Simulation summary

Formula, Symmetry, Theory, V/N [Å3/atom]
Ga₂AmCl₈, "P2/c, no. 13", r2SCAN+rVV10, 26.9